With r²SCAN+rVV10, we obtain for the reaction [C6H6N]* + MoCl5 → Cl* + [C6H6N]MoCl4 at a full inhibitor layer of aniline (bound by aniline + OH* → C6H6N* + H2O; 4.2 per nm²) on amorphous HfO2 surface bearing 6.7 OH groups per nm² (1.19 nm² cell) (remark: not checked against measurements; from a constrained structure, not a true saddle; one patch of a glass that a learned potential made; the adsorbed precursor is ionized, so this holds only at about one per cell) an Ea from the adsorbed state of 0.97 eV.
With optB88-vdW//r²SCAN+rVV10, we obtain for the reaction Mo(NtBu)2(NMe2)* + H2 → MoH(NtBu)2* + HNMe2 on amorphous Si3N4 with 4.3 NH2 and 4.3 NH per nm², carrying the product of N-H* + Mo(NtBu)2(NMe2)2 → N-Mo(NtBu)2(NMe2)* + HNMe2 (2.33 nm² cell) (remark: not checked against measurements; its edge-sharing tetrahedra may be unusually reactive; one patch of a glass that a learned potential made; the adsorbed and transition states count from slightly different forms of the surface; the reference surface relaxed to a lower form; the slab has a lower form) an Ea from the adsorbed state of 1.47 eV.
Calculations on the etch step (*O)3Si(NH2) + HF(g) + H2O(g) → (*O)3SiF + H2O(g) + NH3(g) (HF replacing NH2, with H2O as the proton's relay) on α-cristobalite SiO2(101) surface with 4.9 single silanols/nm² (1.63 nm² cell) with HSE06-D3(BJ)//r²SCAN+rVV10 (remark: r2SCAN+rVV10 missed its lab check on barriers) yield an energy barrier from the adsorbed reactants to the transition state of 0.63 eV, a ΔE‡ measured from the separated reactants of -0.68 eV, an Ea,rev (from adsorbed products) of 1.11 eV and an overall Ea (max. rise from any state to a later one, incl. desorption) of 1.24 eV.
With rev-vdW-DF2//r²SCAN+rVV10, we obtain for the etch step (*Si)3Si• + C2F6(g) → (*Si)3SiF + CF3(CF2)(g) (the dangling bond taking F from C2F6) on Si(111) with one F on each top Si atom (1.15 nm² cell) (remark: r2SCAN+rVV10 missed its lab check on barriers; semilocal DFT tends to lower or remove radicals' barriers) an intrinsic activation energy (relative to the adsorbed reactant) of 0.80 eV, an energy of the TS referenced to the separated reactants of 0.60 eV, a reverse activation barrier relative to the adsorbed products of 1.08 eV and an overall activation barrier including product desorption (maximum energy increase from any state to a subsequent one) of 0.80 eV.
Calculations on the reaction Ru(PhEt)(Et-chd) → Ru(PhEt)* + Et-chd* (Ru(PhEt)(Et-chd) = (1-ethyl-1,4-cyclohexadiene)(ethylbenzene)ruthenium) at a full inhibitor layer of aniline (bound by aniline → C6H6N* + ½ H2; 4.5 per nm²), less one molecule per cell, on clean (100)-oriented TiN surface (1.78 nm² cell) with r²SCAN+rVV10 (remark: not checked against measurements; a higher saddle may lie on the way; from a constrained structure, not a true saddle; its electronic state is in doubt) yield an Ea from the adsorbed state of 2.57 eV.
With r²SCAN+rVV10, we obtain for the reaction O-H* + MoCp2H2 → O-MoH(C5H5)2* + H2 (MoCp2H2 = bis(cyclopentadienyl)dihydridomolybdenum) on amorphous TiO2 surface bearing 4.1 OH groups per nm² (1.46 nm² cell) (remark: this method missed its lab check on barriers; one patch of a glass that a learned potential made) an Ea from the adsorbed state of 1.43 eV and a transition-state energy referenced to the reactants at infinite separation of 0.10 eV.
Calculations on the etch step HCl(g) → Cl (on 3 W) + H (on 3 W) (HCl breaking its H-Cl bond) on clean W(110) (1.13 nm² cell) with r²SCAN+rVV10 (remark: not checked against measurements; no saddle was found) yield an ETS − EIS of 0.00 eV.
Calculations on the reaction MoO2Br2 → MoO2Br* + Br* on hydroxylated m-ZrO2(-111) slab carrying 4.5 bridging OH per nm² (1.33 nm² cell) with ωB97M-V//r²SCAN+rVV10 (remark: r2SCAN+rVV10 missed its lab check on barriers; an approximate top, which may be no true saddle; an unconfirmed saddle; includes a rearrangement of the surface; the adsorbed molecule has a nearly broken bond) yield an Ea from the adsorbed state of 0.05 eV.